Calculated properties

PBEsol on HSE06 geometries run on SiO₂ on polar 4H-SiC surfaces, O dangling bond (backed by one Si) (charge 0; spin moment 1 μB; 3.3 Å into the amorphous SiO2 from the interface at the Si face (0001) of 4H-SiC; nearest its centre are O at 0.0 Å, Si at 1.7 Å and O at 2.6 Å) in a stack (remark: atoms' shifts narrowly missed their lab check; one small model of the interface) finished: defect-induced initial-state O 1s core-level shift for one atom 3.1 Å from the defect center = -0.14 eV, defect-induced initial-state Si 2p core-level shift for one atom 3.2 Å from the defect center = -0.26 eV, defect-induced initial-state O 1s core-level shift for one atom 3.3 Å from the defect center = -0.17 eV, defect-induced initial-state O 1s core-level shift for one atom 3.4 Å from the defect center = -0.15 eV, defect-induced initial-state Si 2p core-level shift for one atom 3.6 Å from the defect center = -0.02 eV, defect-induced O 1s XPS binding energy shift in the initial-state approximation for the one atom of the lower-valued of 2 types located 3.7 Å from the center of the defect = -0.13 eV
PBEsol on HSE06 geometries run on atomistic model 2 of the all-amorphous SiO₂-on-InGaZnO₄ stack, O vacancy with added H (charge +3; 0.4 Å into the amorphous InGaZnO4 from the interface; nearest its centre are H at 0.0 Å, O at 1.0 Å and O at 1.8 Å) in a stack (remark: atoms' shifts narrowly missed their lab check; one small model of the interface; includes a wider rearrangement of the stack; atoms move off their sites; the passivant doesn't stay bonded at the defect) finished: defect-induced initial-state O 1s core-level shift for one atom 3.1 Å from the defect center = 0.76 eV, initial-state ΔBE(O 1s) due to the defect (single atom, 3rd highest ΔBE of 3 site types 3.2 Å from defect center) = 0.58 eV, initial-state O 1s core-level shift (CLS) in binding energy due to the defect for a single atom at 3.2 Å from its centre (2nd highest in value of 3 inequivalent sites there) = 0.66 eV, initial-state contribution to the defect-induced O 1s binding-energy shift ΔEB of an individual atom 3.2 Å from the defect center (algebraically largest of 3 distinct shifts at that distance) = 0.97 eV, defect-induced initial-state Si 2p core-level shift for one atom 3.2 Å from the defect center = 1.25 eV, defect-induced initial-state O 1s core-level shift for one atom 3.5 Å from the defect center = 0.80 eV
PBEsol on HSE06 geometries run on all-amorphous HfO₂-on-Al₂O₃ stack, O vacancy (charge 0; 1.9 Å into the amorphous Al2O3 from the interface; nearest its centre are Al at 1.5 Å, Al at 1.8 Å and Al at 2.2 Å) in a stack (remark: atoms' shifts narrowly missed their lab check; one small model of the interface) finished: defect-induced O 1s BE shift without final-state effects (one atom 2.4 Å from the defect center, higher signed value of the 2 site types there) = 0.53 eV, defect-induced initial-state O 1s core-level shift for one atom 2.5 Å from the defect center = 0.08 eV, defect-induced initial-state O 1s core-level shift for one atom 2.7 Å from the defect center = 0.26 eV, defect-induced initial-state O 1s core-level shift for one atom 2.8 Å from the defect center = -0.04 eV, defect-induced initial-state O 1s core-level shift for one atom 3.0 Å from the defect center = 0.03 eV, defect-induced O 1s XPS binding energy shift in the initial-state approximation for the one atom of the lower-valued of 2 types located 3.2 Å from the center of the defect = 0.00 eV
PBEsol on HSE06 geometries run on amorphous Al2O3 on amorphous SiO2, O vacancy (charge +1; spin moment 1 μB; 5.9 Å into the amorphous SiO2 from the interface; nearest its centre are Si at 1.9 Å, O at 2.3 Å and Si at 2.5 Å) in a stack (remark: atoms' shifts narrowly missed their lab check; one small model of the interface) finished: defect-induced O 1s XPS binding energy shift in the initial-state approximation for the one atom of the lower-valued of 2 types located 3.2 Å from the center of the defect = 0.90 eV, defect-induced O 1s BE shift without final-state effects (one atom 3.2 Å from the defect center, higher signed value of the 2 site types there) = 2.41 eV, defect-induced initial-state O 1s core-level shift for one atom 3.4 Å from the defect center = 0.60 eV, defect-induced initial-state Si 2p core-level shift for one atom 3.6 Å from the defect center = 0.70 eV, defect-induced initial-state O 1s core-level shift for one atom 3.7 Å from the defect center = 0.66 eV, defect-induced initial-state Si 2p core-level shift for one atom 3.7 Å from the defect center = 1.17 eV
PBEsol on HSE06 geometries run on SiO₂/Si(110) (model 2), Si dangling bond (backed by three O) (charge 0; spin moment 1 μB; 3.5 Å into the amorphous SiO2 from the interface; nearest its centre are Si at 0.0 Å, O at 1.6 Å and O at 1.6 Å) in a stack (remark: atoms' shifts narrowly missed their lab check; one small model of the interface) finished: change in O 1s binding energy on introducing the defect (initial-state model, 2-atom average at 4.0 Å from the defect centre) = 0.01 eV
PBEsol on HSE06 geometries run on all-amorphous HfO₂-on-InGa₃Zn₂O₈ stack, C on O's site with added H (charge +3; 0.7 Å into the amorphous InGa3Zn2O8 from the interface; nearest its centre are C at 0.5 Å, H at 0.5 Å and O at 1.6 Å) in a stack (remark: atoms' shifts narrowly missed their lab check; one small model of the interface; includes a wider rearrangement of the stack; atoms move off their sites; a lower structure may be missing) finished: defect-induced initial-state O 1s core-level shift for one atom 1.6 Å from the defect center = 1.51 eV, defect-induced initial-state O 1s core-level shift for one atom 1.7 Å from the defect center = 1.36 eV, defect-induced initial-state Ga 2p core-level shift for one atom 2.2 Å from the defect center = 0.42 eV, defect-induced initial-state Zn 2p core-level shift for one atom 2.7 Å from the defect center = 0.51 eV, defect-induced initial-state O 1s core-level shift for one atom 2.7 Å from the defect center = 0.22 eV, defect-induced initial-state Hf 4f core-level shift for one atom 3.0 Å from the defect center = 0.64 eV
PBEsol on HSE06 geometries run on amorphous HfO2 on amorphous SiO2, O vacancy (charge -2; 3.1 Å into the amorphous SiO2 from the interface; nearest its centre are Si at 1.6 Å, Si at 1.8 Å and O at 2.2 Å) in a stack (remark: atoms' shifts narrowly missed their lab check; one small model of the interface) finished: defect-induced initial-state O 1s core-level shift for one atom 2.9 Å from the defect center = -0.87 eV, defect-induced initial-state Si 2p core-level shift for one atom 2.9 Å from the defect center = -1.12 eV, defect-induced O 1s XPS binding energy shift in the initial-state approximation for the one atom of the lower-valued of 2 types located 3.2 Å from the center of the defect = -1.58 eV, defect-induced O 1s BE shift without final-state effects (one atom 3.2 Å from the defect center, higher signed value of the 2 site types there) = -0.77 eV, defect-induced initial-state Si 2p core-level shift for one atom 3.3 Å from the defect center = -0.78 eV, defect-induced initial-state O 1s core-level shift for one atom 3.4 Å from the defect center = -2.12 eV
PBEsol on HSE06 geometries run on all-amorphous HfO₂-on-InGaZn₄O₇ stack, O vacancy with added 2 H (charge +2; 0.1 Å into the amorphous InGaZn4O7 from the interface; nearest its centre are H at 0.8 Å, H at 1.4 Å and O at 2.0 Å) in a stack (remark: atoms' shifts narrowly missed their lab check; one small model of the interface; includes a wider rearrangement of the stack) finished: defect-induced initial-state O 1s core-level shift for one atom 2.9 Å from the defect center = 0.28 eV, defect-induced initial-state O 1s core-level shift for one atom 3.0 Å from the defect center = 0.14 eV, change in O 1s binding energy on introducing the defect (initial-state model, 2-atom average at 3.1 Å from the defect centre) = 0.38 eV, defect-induced initial-state Zn 2p core-level shift for one atom 3.1 Å from the defect center = 0.12 eV, defect-induced initial-state Hf 4f core-level shift for one atom 3.1 Å from the defect center = 0.42 eV, defect-induced initial-state O 1s core-level shift for one atom 3.3 Å from the defect center = 0.38 eV
PBEsol on HSE06 geometries run on SiO₂ on (001)-oriented Si₀.₇₅Ge₀.₂₅ strained to match the silicon lattice, Si dangling bond (backed by two Si and one O) (charge 0; spin moment 1 μB; 0.8 Å into the Si0.75Ge0.25 from the interface; nearest its centre are Si at 0.0 Å, O at 1.6 Å and Si at 2.3 Å) in a stack (remark: atoms' shifts narrowly missed their lab check; one small model of the interface; the alloy is an ordered stand-in) finished: defect-induced initial-state O 1s core-level shift for one atom 3.7 Å from the defect center = 0.02 eV, change in Si 2p binding energy on introducing the defect (initial-state model, 3-atom average for the lower-valued of 2 kinds of site 3.8 Å from the defect centre) = -0.02 eV, defect-induced initial-state Si 2p binding-energy shift averaged over 2 atoms 3.8 Å from the defect center (higher-valued of 2 site types at that distance) = 0.04 eV, defect-induced initial-state O 1s core-level shift for one atom 3.8 Å from the defect center = 0.02 eV, change in Si 2p binding energy on introducing the defect (initial-state model, 2-atom average at 3.9 Å from the defect centre) = 0.01 eV, defect-induced initial-state O 1s core-level shift for one atom 3.9 Å from the defect center = -0.04 eV
PBEsol on r2SCAN geometries run on orthorhombic Hf0.5Zr0.5O2 between TiN(111) electrodes with 5.6 more O per nm², La on Hf's site (2.8 Å into the orthorhombic Hf0.5Zr0.5O2 from the electrode's outer plane that the polarization points towards; nearest its centre are La at 0.0 Å, O at 2.2 Å and O at 2.3 Å) in a stack (remark: atoms' shifts narrowly missed their lab check; one small model of the interface; the oxide has a head-to-head domain wall) finished: defect-induced initial-state O 1s core-level shift for one atom 2.7 Å from the defect center = -0.01 eV, defect-induced initial-state Ti 2p core-level shift for one atom 3.0 Å from the defect center = -0.19 eV, initial-state ΔBE(Zr 3d) due to the defect (single atom, 3rd highest ΔBE of 3 site types 3.4 Å from defect center) = -0.29 eV, initial-state Zr 3d core-level shift (CLS) in binding energy due to the defect for a single atom at 3.4 Å from its centre (2nd highest in value of 3 inequivalent sites there) = -0.15 eV, initial-state contribution to the defect-induced Zr 3d binding-energy shift ΔEB of an individual atom 3.4 Å from the defect center (algebraically largest of 3 distinct shifts at that distance) = -0.07 eV, defect-induced initial-state Hf 4f core-level shift for one atom 3.4 Å from the defect center = -0.08 eV